First-principles data

Task: estimate the B3LYP-D4/C-PCM with 12 explicit outer waters result for aqueous-phase [AlCl₂(H₂O)₄]+ (octahedral, singlet) (remark: a structure keeps a stray imaginary mode).
Answer: average aluminum–chlorine bond length 2.389 Å, ⟨r(Al–OH2)⟩ 1.898 Å, hydrogen-bond number N_HB (donor: solute, acceptor: outer waters) 8 and count of accepted hydrogen bonds from outer-sphere water 3